Simulation summary

## LaSc3Al8 (space group No. 156), neutral scandium vacancy (next to 12 Al, 1 La and 3 Sc), 36 atoms per supercell, pure elements as reference
GGA-PBEsol results
E_f: 2.8 eV

## NbW2Mo8(1 0 0) surface (space group No. 12), 5.6 Å slab
r²SCAN results
electronic DOS in a window of about ±0.2 eV centered on the Fermi energy: 1.011 states/eV per atom

## Rb2TaSBr5 (space group No. 107)
GGA-PBEsol results
conduction-band effective mass: 1.10 mₑ

## Ti4SnBiN2 (space group No. 187), arsenic-for-bismuth substitution, 1-in-4 replacement
GGA-PBEsol results
electronic DOS in a window of about ±0.4 eV centered on the Fermi energy: 0.575 states/eV per atom

## 2H-BaNiO3(11-20) surface (space group No. 194), 11.2 Å slab
HSE results
mean nearest-neighbour distance: 2.009 Å
separation of the film's two opposite outermost atomic planes: 10.58 Å
minimum distance between any two atoms: 1.808 Å

## TiNi2(10-10) surface (space group No. 194), 12.2 Å slab
DFT-LDA results
remark: doubtful: it includes the strain energy of another functional's geometry
surface energy σ: 2.6 J/m²

## Ti2Ni2Sn (space group P42/mnm)
MACE-MPA-0 (machine-learned potential) results
heat of formation: -0.5 eV per atom

## Zr2AlC(11-20) surface (space group No. 166), 8.2 Å slab
MACE-MPA-0 (machine-learned potential) results
surface energy σ: 2.1 J/m²

## PtB (space group I4/mmm), (100) surface, 9.5 Å film
GGA-PBEsol results
WF: 5.3 eV

## CdBi2 (space group No. 98), indium-for-cadmium substitution, 1-in-8 replacement
PET-OMat-S (machine-learned potential) results
ΔE_sub: -0.1 eV

## ordered PtS0.25Se1.25Te0.5 (space group No. 1), neutral sulfur-on-platinum antisite (site 4 of 4), 24 atoms per supercell, pure elements as reference
r²SCAN+rVV10 results
E_f: 2.4 eV

## Rb2LiCoCl6 (space group No. 164)
vdW-DF3-opt2 results
conduction-band effective mass: 2.06 mₑ

## PbSn4Se5 (space group No. 12), neutral selenium vacancy (next to 1 Pb and 5 Sn), 30 atoms per supercell, pure elements as reference
HSE results
remark: doubtful: it includes the strain energy of another functional's geometry
E_f: 2.1 eV

## Ba6Mg6As5PH6 (space group No. 157)
PET-MAD-S 1.6 (machine-learned potential) results
heat of formation: -1.0 eV per atom

## SrCa2In2Ge (space group No. 63), neutral indium vacancy, 36-atom supercell
TASK results
electronic DOS in a window of about ±0.4 eV centered on the Fermi energy: 0.369 states/eV per atom

## ordered TlOCl0.5Br0.5 (space group No. 25), two-dimensional crystal, thickness 1 layer
HSE06+D3 results
mean nearest-neighbour distance: 2.351 Å
thickness t measured between outermost atomic centres: 5.951 Å
a-axis length: 3.718 Å
lattice parameter b: 4.148 Å